First-principles data

Within DFT-PBE, barium nickel antimonide (BaNiSb2) in Cccm is found to have a calculated Eg of 0.00 eV. Within DFT-PBE, L21 AlNi2Zr is found to have an enthalpy of formation of -0.61 eV atom⁻¹. Within DFT (r2SCAN), intermetallic Li2MgHg in F-43m is found to have an average volume per atom of 18.2 Å^3/atom. Within DFT-PBE, intermetallic HoHg2 in P6/mmm is found to have a D_calc of 13.01 g/cm³, a signed distance to the hull of all other phases (positive above) of 6 meV atom⁻¹ and an electronic DOS g(EF) of 0.57 per eV per atom. Eu2IN in R-3m was studied in DFT (r2SCAN), where its largest local moment equals 6.69 Bohr magnetons, its saturation magnetic polarisation Js equals 1.64 T, its modulus of the electron spin polarization P(EF) equals 100 % and its energy of the lowest non-ferromagnetic order relative to the ferromagnetic state equals 3 meV per magnetic atom. Cs5Na3Br8 in Pmmm was studied in G₀W₀@r2SCAN, before the exciton, where its calculated Eg (G0W0, no excitonic correction) equals 6.38 eV. cobalt iron gallium oxide (CoFe8Ga3O16) in P1 was studied in r2SCAN+U, where its D_calc equals 5.39 g/cm³ and its signed distance to the hull of all other phases (positive above) equals 19 meV atom⁻¹. Within DFT-PBE, BaTa2O6 in Imma is found to have a net magnetization of 0.00 μ_B/atom.